DFT results

- VMg₂O₃ (space group Immm): r2SCAN+U+rVV10 largest local moment 2.17 μ_B, volume magnetization μ_0M 0.00 T, energy gain of the FM state over the most stable alternative spin configuration -180 meV per magnetic atom
- CoPrGe₂ (space group Cmcm): r2SCAN+rVV10 (remark: 4f moments left out) largest local moment 0.66 μ_B, volume magnetization μ_0M 0.00 T, spin polarization ratio at the Fermi energy (absolute value) 0.00 %, energy gain of the FM state over the most stable alternative spin configuration -5 meV per magnetic atom
- CoCrO4 (space group Cmcm): r2SCAN+U largest local moment 2.58 μ_B, volume magnetization μ_0M 0.00 T, energy gain of the FM state over the most stable alternative spin configuration -6 meV per magnetic atom
- AlFe₈ (space group I4/mmm): r2SCAN largest local moment 2.77 μ_B, volume magnetization μ_0M 2.24 T, spin polarization ratio at the Fermi energy (absolute value) 47 %, energy gain of the FM state over the most stable alternative spin configuration 220 meV per magnetic atom
- Co₃As₂O₈ (space group P2₁/c): r2SCAN+U (remark: the magnetic order is undecided) largest local moment 2.62 μ_B, volume magnetization μ_0M 0.22 T, energy gain of the FM state over the most stable alternative spin configuration -10 meV per magnetic atom
- Ni₉Mg₂Ca (space group R-3m): r2SCAN largest local moment 0.55 μ_B, volume magnetization μ_0M 0.29 T, spin polarization ratio at the Fermi energy (absolute value) 50 %, energy gain of the FM state over the most stable alternative spin configuration 18 meV per magnetic atom
- Ti₇Fe₉O₂₄ (space group P1): r2SCAN+U (remark: the magnetic order is undecided) largest local moment 3.93 μ_B, volume magnetization μ_0M 0.77 T, energy gain of the FM state over the most stable alternative spin configuration -32.1 meV per magnetic atom
- Eu₂KCl₇ (space group P2₁/c): HSE06 (remark: the magnetic order is undecided) largest local moment 6.02 μ_B, volume magnetization μ_0M 0.46 T, energy gain of the FM state over the most stable alternative spin configuration 0.0 meV per magnetic atom
- CsGdS4 (space group P4/nbm): r2SCAN largest local moment 6.99 μ_B, volume magnetization μ_0M 0.00 T, energy gain of the FM state over the most stable alternative spin configuration -4 meV per magnetic atom
- Mn₃WP₆O₂₄ (space group R3): r2SCAN+U largest local moment 2.62 μ_B, volume magnetization μ_0M 0.08 T, energy gain of the FM state over the most stable alternative spin configuration -4 meV per magnetic atom
- MgNbH4 (space group P4/mmm): r2SCAN largest local moment 0.25 μ_B, volume magnetization μ_0M 0.00 T, spin polarization ratio at the Fermi energy (absolute value) 0.00 %, energy gain of the FM state over the most stable alternative spin configuration -29 meV per magnetic atom
- VPt4 (space group Cmmm): r2SCAN largest local moment 1.47 μ_B, volume magnetization μ_0M 0.00 T, spin polarization ratio at the Fermi energy (absolute value) 0.00 %, energy gain of the FM state over the most stable alternative spin configuration -5 meV per magnetic atom